According to r²SCAN, a FeInO3(10-14) slab (R32, no. 155) has a surface energy of 1.24 J/m2. According to r²SCAN, an AlBrF4(110) slab (P2_1/c, no. 14) has a surface energy of 0.43 J/m2. At the r²SCAN level, the (10-11) surface of Ca2Ni7 (R-3m) shows a surface energy of 1.55 J/m2. According to GGA-PBEsol, the (102) surface of CaNiN (P42/mmc) (no spin) has a surface energy of 1.50 J/m2. According to r2SCAN+D4, the (10-11) surface of S (R-3) has a surface energy of 0.13 J/m2. According to r2SCAN+rVV10, the (103) surface of KNbMoO6 (P41) (remark: perhaps lowered by a distortion) has a surface energy of 0.84 J/m2. According to r2SCAN+rVV10, an AgCu2AsS4(111) slab (I-42m, no. 121) (remark: may be polar) has a surface energy of 0.54 J/m2. At the r2SCAN+rVV10 level, the (210) surface of SrCaTiO4 (P4/nmm) shows a surface energy of 1.27 J/m2. According to r²SCAN, the (102) surface of AgCu2SbS4 (I-42m) has a surface energy of 0.35 J/m2. At the r²SCAN level, a Cs2Cu2TiTe4(001) slab (C222, no. 21) shows a surface energy of 0.29 J/m2. According to r²SCAN, a Sm2MoMn3Ge4(102) slab (P-4m2, no. 115) has a surface energy of 1.43 J/m2. At the r²SCAN level, an anticotunnite lithium oxide(100) slab shows a surface energy of 0.81 J/m2. According to r²SCAN, a NbV3Cr4Al4(113) slab (P4mm, no. 99) has a surface energy of 2.21 J/m2. At the r2SCAN+U level, a Mn3Ti2TcO9(11-26) slab (P3c1, no. 158) (remark: may be polar) shows a surface energy of 1.44 J/m2. According to r²SCAN, a Cs10Ge4MoS16(001) slab (Cm, no. 8) has a surface energy of 0.09 J/m2. At the r2SCAN+rVV10 level, a Na2MgSc2Te5(01-13) slab (P3m1, no. 156) shows a surface energy of 0.47 J/m2. At the r²SCAN level, a BaSr7Ti4Tc4O24(100) slab (Pmmm, no. 47) (remark: may be polar) shows a surface energy of 1.76 J/m2. According to r²SCAN, a tetragonal sodium borohydride(210) slab (P4_2/nmc, no. 137) has a surface energy of 0.17 J/m2. At the r²SCAN level, a (101)-oriented surface of KFeO2 (potassium ferrite) (I-42d, no. 122) (remark: may be polar) shows a surface energy of 0.86 J/m2. At the r²SCAN level, a Fe3Ir5B2(100) slab (P4/mbm, no. 127) shows a surface energy of 2.24 J/m2. According to r2SCAN+rVV10, the (221) surface of Y2Rh3AuHg2 (Cmmm) has a surface energy of 1.52 J/m2. At the r²SCAN level, the (130) surface of SrCo5P3 (Cmcm) shows a surface energy of 1.62 J/m2. According to r2SCAN+D4, the (110) surface of As2Te3 (Ia-3) has a surface energy of 0.36 J/m2. According to r2SCAN+rVV10, a Cs8MoAs14S4(103) slab (C2, no. 5) has a surface energy of 0.19 J/m2.